DFT results

1. Cu₂MnO₆S (space group R3): AM05 (remark: doubtful) magnetization M 0.30 Bohr magnetons per atom
2. FePd₈ (space group I4/mmm), ferromagnetic (101) planes stacked antiferromagnetically: PBEsol magnetization M 0.00 Bohr magnetons per atom
3. IrLi₅O₄ (space group C2/m): PBEsol magnetization M 0.20 Bohr magnetons per atom
4. Ni₂Si₃V (space group Fmmm): LDA magnetization M 0.05 Bohr magnetons per atom
5. Al₆OsReU₄ (space group P3̄m1), +3% [0001] uniaxial strain: r2SCAN magnetization M 0.90 Bohr magnetons per atom
6. Ba₃FeO₉Sn₂ (space group P3̄m1), under 10 GPa: sX-LDA magnetization M 0.27 Bohr magnetons per atom
7. MnNi₄Pt (space group Cmmm): HSE06 magnetization M 1.34 Bohr magnetons per atom
8. MnNi₂RhSe₈ (space group C2/m), under 1 GPa: HSE06 (remark: not the ground state) magnetization M 0.24 Bohr magnetons per atom
9. Co₅CuTi₆ (space group Immm): PBEsol magnetization M 0.24 Bohr magnetons per atom
10. Co₂Ni₆Pd (space group C2/m): r2SCAN+rVV10 magnetization M 0.94 Bohr magnetons per atom
11. MnCoPtAl (space group F-43m): LDA magnetization M 1.24 Bohr magnetons per atom
12. CmPd3 (space group Pm-3m), +3% uniaxial strain along [110], other dimensions held: r2SCAN magnetization M 0.00 Bohr magnetons per atom